DFT results

Q: What does r2SCAN-D4//ωB97X-D3(BJ) give for the unimolecular gas-phase decomposition of AsH(SiH3) to AsH + SiH3 (remark: not checked against measurements)?
A: The bond dissociation energy at 0 K is 2.53 eV.